Calculated properties

Q: What does r²SCAN+D3(BJ) give for an atomically thin sheet of Mo₂S₃Se [Pm] (3 monolayers)?
A: The cleavage energy is 0.47 J/m2.

Q: What does rVV10 give for a sheet of WReSe4 [Pmmn] (2 layers)?
A: The cleavage energy is 0.50 J/m2.

Q: What does r²SCAN+rVV10 give for a sheet of PbI2 [P3m1] (4 layers)?
A: The cleavage energy is 0.19 J/m2.

Q: What does rev-vdW-DF2 give for a sheet of Pb2ZnO2Cl2 [C2/m] (2 layers)?
A: The cleavage energy is 0.39 J/m2.

Task: estimate the HSE06+D3 result for an atomically thin sheet of Bi₂OS₂ [C2/m] (2 monolayers).
Answer: cleavage energy 0.35 J/m2

Task: estimate the r²SCAN+D3(BJ) result for an atomically thin sheet of I₆Na₂Pt [R-3] (2 monolayers).
Answer: cleavage energy 0.23 J/m2

Q: What does r²SCAN+D3(BJ) give for a sheet of In2Po5 [C2/m] (1 layer)?
A: The cleavage energy is 0.35 J/m2.

Task: estimate the rVV10 result for an atomically thin sheet of P₂PdS₆ [C2] (1 monolayer).
Answer: cleavage energy 0.33 J/m2